DFT results

Within r2SCAN+U, CaCr₂Cu₃O₁₂Sb₂ in Pn3̄, cubic is found to have an E_above_hull of 12 meV atom⁻¹, a crystallographic density Dx of 6.17 g/cm³ and a heat of formation with spin-orbit effects included of -1.808 eV/atom.
BInLa₃ in Pm3̄m, cubic was studied in r²SCAN, where its plasma energy equals 3.32 eV, its Fermi-surface rms average of vF equals 3.61 ×10⁵ m/s and its product of resistivity and mean free path equals 17.1 ×10⁻¹⁶ Ω m².
ordered Ta₁.₅Nb₀.₅Fe in P4/mmm, tetragonal was studied in r²SCAN, where its interband ε2 at 0.5 eV equals 90, its interband ε2 at 0.75 eV equals 67, its interband ε2 at 1 eV equals 61, its interband ε2 at 1.25 eV equals 43, its interband ε2 at 1.5 eV equals 33 and its interband ε2 at 2 eV equals 21.
BaCr₂O₁₄P₄ in P1̄, triclinic was studied in r2SCAN+U, where its Ba-site Vzz equals 13.8 ×10²¹ V/m², its Ba-site field-gradient asymmetry parameter equals 0.78, its Ba quadrupolar coupling constant CQ (absolute value) equals 78.7 MHz, its frequency of the uppermost Ba NQR line equals 43.1 MHz, its Cr-site Vzz equals -0.54 ×10²¹ V/m² and its Cr-site field-gradient asymmetry parameter equals 0.61.